DFT results

compound & space group & case & method & result \\
\hline
orthorhombic Ca2In2O5 (calcium indium oxide) & Ima2 & - & HSE06 & calculated band gap 2.38 eV \\
tetragonal SrRhGa4Ge2 (strontium rhodium gallium germanide) & P4/mmm & - & r2SCAN & smallest germanium–germanium separation d_min 2.49 Å; nearest-neighbour bond length d(Rh–Ga) 2.55 Å; nearest-neighbour bond length d(Sr–Ge) 3.29 Å \\
tetragonal Cu2FeInTe4 (copper iron indium telluride) & I-4 & - & r2SCAN+rVV10 shifted to the HSE06 gap & refractive index extrapolated to infinite wavelength 4.00; clamped-ion dielectric permittivity ε(∞) 16.0; index of refraction at 589 nm 2.19; optical anisotropy Δn in the long-wavelength limit 0.137; birefringence at a wavelength of 589 nm 0.088; optical absorption edge at 1 μm⁻¹ (direct transitions only) 0.89 eV \\
LaFeSn2 & P-1 & - & r2SCAN & largest sphere-integrated spin magnetic moment 2.59 Bohr magnetons \\
CaHfBi2 & R-3m & - & r2SCAN+rVV10 & B_0 56 GPa \\
monoclinic In3Sn intermetallic & C2/m & - & r2SCAN & number of 5p electrons per tin atom in filled states 2.3; centroid of the occupied Sn 5p PDOS (E_F = 0) -3.10 eV \\
hexagonal Sc4InN2S & P-6m2 & - & r2SCAN & number of 3d electrons per scandium atom in filled states 1.6; centroid of the occupied Sc 3d PDOS (E_F = 0) -2.83 eV; number of 5s electrons per indium atom in filled states 1.2; centroid of the occupied In 5s PDOS (E_F = 0) -5.16 eV; number of 5p electrons per indium atom in filled states 2.3; centroid of the occupied In 5p PDOS (E_F = 0) -2.14 eV \\
orthorhombic TiNb2Rh3 intermetallic & Cmmm & - & r2SCAN & average Bader charge of Ti 1.44 e; average Bader charge of Nb 1.06 e; average Bader charge of Rh -1.19 e \\
trigonal Na2BaMn(PO4)2 & P-3m1 & - & r2SCAN+U & largest sphere-integrated spin magnetic moment 4.27 Bohr magnetons \\
tetragonal Y2SnTe (yttrium tin telluride) & P4/mmm & - & r2SCAN+rVV10 & density of states at the Fermi level with spin-orbit coupling 0.22 per eV per atom \\
AsP & P-3m1 & - & r2SCAN+rVV10 & N_4s(E_F) of As in states/(eV·As atom) 0.009; N_4p(E_F) of As in states/(eV·As atom) 0.043; N_3p(E_F) of P in states/(eV·P atom) 0.050 \\
trigonal RbBiVI6 (rubidium bismuth vanadium iodide) & P312 & - & r2SCAN+U+rVV10 & spacing between the uppermost valence band and the next one of like spin 0.00 eV \\
monoclinic TlAgPSe3 & P21/c & - & r2SCAN+rVV10 & enthalpy of formation -0.29 eV atom⁻¹ \\
cubic Sc2PtZn intermetallic & Fm-3m & - & r2SCAN & colour parameter L* 63; color coordinate a* 16; CIELAB yellow-blue coordinate b* 2; chroma C* 16 \\
tetragonal LaNiAuGe2 (lanthanum nickel gold germanide) & P4/nmm & - & r2SCAN & N_5d(E_F) of La in states/(eV·La atom) 0.41; N_4f(E_F) of La in states/(eV·La atom) 0.085; N_3d(E_F) of Ni in states/(eV·Ni atom) 0.42; N_5d(E_F) of Au in states/(eV·Au atom) 0.10; N_4s(E_F) of Ge in states/(eV·Ge atom) 0.046; N_4p(E_F) of Ge in states/(eV·Ge atom) 0.29 \\
hexagonal BaNb3S6 (barium niobium sulfide) & P63/mcm & - & r2SCAN & average Bader charge of Ba 1.55 e; average Bader charge of Nb 1.62 e; average Bader charge of S -1.07 e \\
monoclinic Ni3Rh2Pt4 intermetallic & C2/m & - & r2SCAN & density of states at the Fermi level with spin-orbit coupling 1.02 per eV per atom; E_coh (SOC) 5.04 eV atom⁻¹ \\
monoclinic Y7Bi4 intermetallic & C2/m & - & r2SCAN+rVV10 & enthalpy of formation -0.82 eV atom⁻¹ \\
Sc6PtZn3 & P21/m & - & r2SCAN & N_3d(E_F) of Sc in states/(eV·Sc atom) 0.87; N_5d(E_F) of Pt in states/(eV·Pt atom) 0.19; N_3d(E_F) of Zn in states/(eV·Zn atom) 0.019 \\
monoclinic FeIr2 intermetallic & Cm & Mössbauer signal from 193Ir nuclei & r2SCAN & average isomer shift relative to Ir metal 0.40 mm/s \\
hexagonal ThRhP (thorium rhodium phosphide) & P63/mmc & - & HSE06 & calculated band gap 0.00 eV \\
triclinic Te2O3F2 & P-1 & - & r2SCAN+rVV10 & B_0 34 GPa \\
monoclinic C8H12N6NiO6 & P21/c & - & r2SCAN+rVV10 & hole effective mass at 4° from [101] 20 m_e \\
monoclinic SrPt2S4 (strontium platinum sulfide) & P21/m & - & r2SCAN & hole effective mass at 4° from [101] 1.0 m_e; hole effective mass along [010] 1.2 m_e; hole effective mass at 3° from [10−1] 1.9 m_e \\
monoclinic Y2Sc3S6 (yttrium scandium sulfide) & C2/m & - & r2SCAN & B_0 83 GPa \\
tetragonal RhPd9Pt2 intermetallic & P4/mmm & - & r2SCAN & shear modulus 65.4 GPa; tensile modulus 177 GPa; lateral contraction ratio ν 0.35; mass per unit volume 13.4 g/cm^3; bulk modulus 199 GPa; universal anisotropy index A^U 0.97 \\
trigonal InNbSeS & P3m1 & - & r2SCAN & colour parameter L* 68; color coordinate a* 4; CIELAB yellow-blue coordinate b* -4; chroma C* 6 \\
trigonal K3MnRe2O9 (potassium manganese rhenium oxide) & P-3m1 & - & r2SCAN+U & average Bader charge of K 0.85 e; average Bader charge of Mn 1.62 e; average Bader charge of Re 2.95 e; average Bader charge of O -1.12 e \\
orthorhombic Li5SbS4Cl2 & Amm2 & - & r2SCAN shifted to the HSE06 gap & optical absorption edge at 1 μm⁻¹ (direct transitions only) 3.49 eV; calculated absorption onset relative to the band gap 0.19 eV; optical absorption edge at 10 μm⁻¹ (direct transitions only) 3.70 eV; α_direct at λ = 589 nm 0.00 per μm; photovoltaic efficiency limit of a 0.5 μm film from direct optical transitions 1.3 % \\
orthorhombic LaZnSi (lanthanum zinc silicide) & Pmmm & - & r2SCAN & ħω_p (intraband, unscreened) 3.13 eV; lowest principal unscreened plasma frequency 2.86 eV; lowest-energy plasmon 13.37 eV; total solar absorptance of an opaque surface 51 %; VLT (10 nm film) 28 %; spectral width of the hyperbolic regime 0.00 eV \\
monoclinic Na6HCl5 & C2/m & - & r2SCAN & calculated band gap 5.36 eV \\
tetragonal Sr2CaGa intermetallic & P4/mmm & - & r2SCAN & elastic stiffness C11 43.3 GPa; elastic stiffness C12 8.7 GPa; elastic stiffness C13 14.0 GPa; elastic stiffness C33 27.0 GPa; elastic stiffness C44 17.2 GPa; elastic stiffness C66 14.6 GPa \\